| compound | space group | case | theory | remark | result |
|---|---|---|---|---|---|
| calcium chromium phosphide Ca2CrP3 | No. 2 | - | r2SCAN | - | Debye temperature ΘD from the average sound velocity 376.4 K |
| bismuth ruthenium fluoride BiRuF6 | No. 148 | - | PBEsol | - | magnetic moment per atom 0.12 μB/atom |
| CrHf2NbN4 | I-4m2 | on the lattice of CrTi2NbN4 | PBEsol+DMFT | - | maximum long-time d-shell magnetic moment in the paramagnetic phase 2.278 μ_B; largest equal-time local magnetic moment of any d shell 2.706 μ_B |
| Ru4Cu | Immm | - | PET-OMat-S (machine-learned potential) | - | wavenumber of the lowest-lying optical phonon at the Brillouin zone centre (negative if imaginary) 108.2 1/cm |
| Ti10TaNb intermetallic | No. 12 | biaxially strained by +3.6% in the (001) plane | PBEsol | - | electronic density of states near the Fermi level (within about 0.4 eV) 1.654 states/eV per atom; energy difference ΔE with respect to the unstrained lattice 6.543 meV atom⁻¹; mean in-plane normal stress in the tension-positive convention 1.762 GPa |
| zirconium silicide ZrSi2 | No. 63 | - | HSE06 | - | bulk modulus K 137 GPa |
| Bi3SbSe2Te4 | Pm | +1% biaxial strain in the (010) plane | HSE06+D3 | - | lattice parameter a 7.462 angstrom; b 4.244 angstrom; lattice constant c 10.60 angstrom; volumetric mass density 7.209 g/cm3; average distance from each atom to its closest neighbor 2.994 angstrom; shortest Se–neighbor distance in the first coordination shell 3.020 angstrom |
| spinel Ni2GeO4 | - | - | HSE06 | - | magnetic moment per atom 0.57 μB/atom |
| francium platinum fluoride Fr2PtF6 | No. 225 | - | MN12-SX | - | strong-absorption onset (α = 10 μm⁻¹) 7.716 eV; reflectivity at 589 nm 4.527 %; n at 589 nm 1.540; extinction coefficient k at 589 nm 0.000; n at 193 nm 1.722; extinction coefficient k at 193 nm 0.000 |
| Ga4InN3Sb2 | No. 44 | - | MACE-MPA-0 (machine-learned potential) | without LO-TO splitting | highest Γ-point phonon frequency 501 1/cm |
| C14H24Sn2 | No. 12 | - | PBEsol0 | - | calculated bandgap energy 6.45 eV |
| InAl4As4Sb | I-4m2 | - | r2SCAN | - | bulk modulus K 68 GPa |
| ruthenium chromium arsenide RuCrAs2 | No. 26 | - | PBEsol | - | electronic density of states near the Fermi level (within about 0.2 eV) 0.760 states/eV per atom; degree of spin polarisation around EF 8.23 %; maximum spin magnetic moment on a single atom 2.094 μ_B |
| Nb2Ti2BiSb | I4mm | - | r2SCAN | - | formation energy per atom -0.15 eV atom⁻¹ |
| hafnium ruthenium tin germanide Hf4Ru8SnGe3 | No. 221 | - | PET-OMat-S (machine-learned potential) | - | longitudinal sound velocity vl (polycrystalline) 5.257 km s⁻¹; polycrystalline shear wave velocity 2.876 km s⁻¹; Debye temperature ΘD from the average sound velocity 381.8 K |
| Bi2OS2 | P4/nmm | - | r2SCAN+D3(BJ) | - | V/N 21.7 Å³/atom |